Computed values

Q: What does HSE03 give for MgH2SO5 in C2/c?
A: The calculated energy band gap is 7.4 eV.